DFT results

* C monomer on bare MgO(100): DFT-PBEsol (remark: the same calculation in r2SCAN+rVV10 missed its lab check on barriers; assumes that the spin changes freely along the path) minimum activation energy for surface diffusion by hopping 1.159 eV
* GaN with 2.08% cation-site B doping in the layered-hexagonal (h-BN-type) phase, layers held planar, stress-free, one quasi-random Ga47BN48 cell: DFT-PBEsol (remark: not checked against measurements) total energy difference with respect to the wurtzite phase 460.6 meV per formula unit
* amorphous SiO₂ with 4.1 OH/nm², reaction O-SiH(NMe2)2* + H2O → O-SiH(NMe2)(OH)* + HNMe2 (co-reactant's ligand exchange; following O-H* + SiH(NMe2)3 → O-SiH(NMe2)2* + HNMe2; the grafted Si is bonded to one O of the surface), 1.45 nm² cell: rev-vdW-DF2//r2SCAN+rVV10 (remark: r2SCAN+rVV10 missed its lab check on barriers; a higher saddle may lie on the way; one patch of a glass that a learned potential made) surface reaction barrier from the adsorbed reactant, E_act 0.46 eV, ETS relative to separated reactants -0.03 eV, overall activation energy, largest rise from any state to a later one, with desorption included 0.46 eV
* Si dangling bond back-bonded to three O atoms near the interface of SiO₂ on Si₀.₅Ge₀.₅(001) strained to Si, 3.6 Å into the amorphous SiO2 from interface 2, total charge 0, reaction: Si• + H2O → Si-OH + H: DFT (r2SCAN) (remark: one path at one site in one model; an end point may not be fully relaxed; the path dips below its start; not checked against measurements) Ea,fwd 0.45 eV, reaction energy (negative = exothermic) -0.33 eV